Simulation summary

[Ru(C5H7O2)(OH)(H2O)3] dissolved in water, octahedral, singlet, ligand bound by 2 carbonyl O; ligand, in any protonation state: acetylacetonate | B3LYP-D4/C-PCM with no outer waters | highest harmonic wavenumber 3808 cm-1
[Hg(C2H8N2)(OH)(H2O)]+ in water, distorted seesaw, singlet, ligand bound by 2 amine N; ligand, in any protonation state: ethylenediamine | B3LYP-D4/C-PCM with no outer waters | highest harmonic wavenumber 3846 cm-1